Task: estimate the ωB97M-V//ωB97X-D3(BJ) result for the reaction PO₂I(g) + e⁻ → POI⁺(g) + O(g) + 2e⁻ (remark: not checked against measurements).
Answer: Eth (thermochemical, 0 K) 14.51 eV

Q: What does PBE0-D3(BJ)//ωB97X-D3(BJ) give for the gas-phase dissociative ionization e⁻ + SnMe3(acac) → SnMe2(acac) + CH3⁺ + 2 e⁻ (acac: acetylacetonato) (remark: not checked against measurements)?
A: The Eth (thermochemical, 0 K) is 12.70 eV.

Task: estimate the r²SCAN-D4//ωB97X-D3(BJ) result for the gas-phase dissociative electron attachment e⁻ + InCl2(NMe3) → InCl2⁻ + NMe3 (remark: not checked against measurements).
Answer: Eth (thermochemical, 0 K) -2.05 eV

Q: What does B2GP-PLYP-D3(BJ)//ωB97X-D3(BJ) give for the gas-phase dissociative ionization e⁻ + HfCp(NH2)3 → HfCp(NH2)2⁺ + NH2 + 2 e⁻ (remark: not checked against measurements)?
A: The Eth (thermochemical, 0 K) is 9.89 eV.

Task: estimate the ωB97M-V//ωB97X-D3(BJ) result for the electron-induced heterolysis V(NH₂)₂ → V(NH₂)⁺ + NH₂⁻ in the gas phase (remark: not checked against measurements).
Answer: Eth (thermochemical, 0 K) 9.54 eV

Task: estimate the B2GP-PLYP-D3(BJ)//ωB97X-D3(BJ) result for the gas-phase dissociative electron attachment e⁻ + BMe2(iPr) → BMe2⁻ + iPr (remark: not checked against measurements).
Answer: Eth (thermochemical, 0 K) 4.03 eV

Task: estimate the r²SCAN-D4//ωB97X-D3(BJ) result for the gas-phase dissociative electron attachment e⁻ + GeMe2F → GeMeF + CH3⁻ (remark: not checked against measurements).
Answer: Eth (thermochemical, 0 K) 1.77 eV

Task: estimate the ωB97M-V//ωB97X-D3(BJ) result for the gas-phase reaction e + AlCl₃(CO) → CO⁺ + AlCl₃ + 2e (remark: not checked against measurements).
Answer: Eth (thermochemical, 0 K) 14.67 eV